compound, system, theory, result
AlN (aluminum nitride), "defect pair of a Ti-on-Al substitution and a Ca-on-Al substitution, charge -1, spin 1/2, about Cs symmetry, nucleus: Al with 4 N at 1.83 to 1.90 Å, 3.1 Å from the atom with the most spin, mean of 2 alike", DD-PBE0 on HSE06 geometries, quadrupole coupling eQVzz/h of ²⁷Al -4.51 MHz; net spin on the atom (in its Voronoi cell) 0.004 electrons
m-HfO₂, "defect pair of a Nb-on-Hf substitution and a F-on-O substitution, charge +1, spin 1/2, on the O site with 3 Hf at a mean 2.08 Å, about C1 symmetry, nucleus: Hf with 7 O at 2.04 to 2.25 Å, 3.56 Å from the atom with the most spin", r²SCAN on HSE06 geometries, net spin on the atom (in its Voronoi cell) 0.004 electrons